First-principles data

compound	functional	remark	result
individual W atom on a free-standing 1H-TaS2 monolayer in which O occupies one S site of the upper S plane	rev-vdW-DF2	not checked against measurements	Eb(top→bottom) through the sheet, referenced to the landing site 2.78 eV; penetration barrier from below, relative to the landing site 3.03 eV
one Pd atom on an ideal, vacancy-free GaS ML membrane (freestanding)	rev-vdW-DF2 on r2SCAN+rVV10 geometries	not checked against measurements; a trap on the path costs more to leave	activation energy for penetration of the sheet from the site where it lands 0.48 eV
Ni adatom on freestanding pristine 1H-WSe2 monolayer, biaxially stretched by 2%	RPBE on r2SCAN+rVV10 geometries	not checked against measurements	activation energy for penetration of the sheet from the site where it lands 1.08 eV
single Fe atom on S-deficient freestanding monolayer 1T-ZrS2, with a closest pair of S atoms removed from the top and bottom surfaces	RPBE on r2SCAN+rVV10 geometries	not checked against measurements; the empty opening is metastable; assumes that the spin changes freely	activation energy for penetration of the sheet from the site where it lands 1.22 eV